DFT results

Formula, System, Functional, Remark, "Surface excess stress per side of the slab, parallel to the 5.08 Å cell axis (negative if compressive) [N/m]", Half the slab's total excess 2D stress perpendicular to the 5.08 Å lattice vector (tensile positive) [N/m], "abs. excess shear stress (per face, along the 5.08 Å cell axis) [N/m]"
unsupported 3-cation-layer (110) slab cleaved from ferroelectric o-ZrO2 (Pca21), "polar axis ∥ c, adsorbate-free", r2SCAN+rVV10, "not checked against measurements; the film left that phase as it relaxed, and what it became depends on the search", -0.79, 3.03, 0.06